Simulation summary

DFT (r2SCAN) gives Cs2CrF5 (P4/mmm, No. 123) a density ρ of 3.95 g/cm³ and a signed distance to the hull of all other phases (positive above) of -14 meV per atom.